| compound | space group | theory | theoretical band gap [eV] |
|---|---|---|---|
| Cd2HfSiO6 | P21/c | DD-r2SCANH with spin-orbit coupling | 4.85 |